According to r²SCAN+rVV10, SnBrCl (R3̄, No. 148) has a density ρ of 3.32 g/cm³ and an energy of cohesion of 3.05 eV per atom. At the r²SCAN+rVV10 level, Tl₂HgO₂ (C2/m, No. 12) shows a formation enthalpy of -0.6 eV per atom. According to DFT-PBE, Gd₇Pd₃ (P6₃mc, No. 186) has a calculated bandgap of 0.0 eV. According to DFT-r2SCAN, Mn₆FeGe₂ (P4₂/mnm, No. 136) has a density ρ of 7.15 g/cm³, an energy above the convex hull of competing phases of 54 meV/atom, an energy of cohesion of 3.61 eV per atom and a density of states at the Fermi energy of 0.71 per eV per atom.